AuTi3 (Cmcm) by DFT-r2SCAN -> net spin moment 0.00 μB/atom
PZT 25/75 (I4mm) by r²SCANh -> net spin moment 0.00 μB/atom
Ca2Pt7HgP3 (I-4m2) by DFT-r2SCAN -> net spin moment 0.00 μB/atom
cubic double perovskite barium zinc tungstate by DFT-HSE06 -> net spin moment 0.00 μB/atom